Calculated properties

| compound | symmetry | system | functional | remark | ΔE_sub [eV] |
|---|---|---|---|---|---|
| Cs2TaSBr5 | I4mm | I substituting for Br (site 2 of 2), 1 in 20 | HSE06 | doubtful: it includes the strain energy of another functional's geometry | 0.62 |
| HfV2O7 | Pa-3 | In substituting for Hf, 1 in 4 | r2SCAN | doubtful | 8.51 |
| tetragonal ordered Hf0.5Zr0.5In0.5Al0.5 | P4mm, No. 99 | Ge_{Al} defect, 1 in 8 | OFR2 | doubtful: it includes the strain energy of another functional's geometry | -0.21 |
| triclinic Al3GaIn2Sb6 | P1, No. 1 | Ge_{Al} defect (site 1 of 2), 1 in 9 | r2SCAN+rVV10 | doubtful | 1.42 |
| cubic SnMoNb6 | Pm-3, No. 200 | As_{Sn} defect, 1 in 4 | r2SCAN | - | -0.69 |
| Hg8STe7 | Fmm2 | Al substituting for Hg (site 2 of 4), 1 in 16 | vdW-DF | doubtful: it includes the strain energy of another functional's geometry | -0.81 |
| tetragonal W2VB2 | P4/mbm, No. 127 | Sn_{V} defect, 1 in 6 | r2SCAN | - | 4.63 |
| triclinic In4Pd5Pt4 | P-1, No. 2 | Zn_{In} defect, 1 in 8 | HSE06 | doubtful: it includes the strain energy of another functional's geometry | 0.23 |
| SrPt2In2 | P-1 | Pb substituting for In (4-fold site), 1 in 12 | SG4 | doubtful: it includes the strain energy of another functional's geometry | 0.46 |
| rhombohedral ordered W0.125Mo0.875 | R-3m, No. 166 | Nb_{Mo} defect (site 1 of 3), 1 in 28 | r2SCAN | - | -0.40 |
| monoclinic Sn5Te6 | C2/m, No. 12 | P_{Te} defect (site 1 of 2), 1 in 18 | r2SCAN | - | 0.99 |
| rhombohedral Al4C3 | R-3m, No. 166 | Mn_{Al} defect (site 2 of 2), 1 in 16 | SCAN | doubtful: it includes the strain energy of another functional's geometry | 1.55 |
| Co2HfSi2 | I4/mmm | Ir substituting for Co, 1 in 10 | r2SCAN+rVV10 | - | -0.39 |
| CdHgZn2Te4 | Cm | Ga substituting for Hg, 1 in 4 | PET-OMAD-S (machine-learned potential) | - | -0.07 |
| monoclinic Mo5Si3 | C2/c, No. 15 | Ga_{Si} defect (next to 8 Mo and 2 Si), 1 in 12 | HSE06 | - | 0.76 |
| monoclinic NbAs2 | C2/m, No. 12 | Ga_{As} defect (8-fold site), 1 in 24 | r2SCAN+SOC | doubtful: it includes the strain energy of another functional's geometry | 1.65 |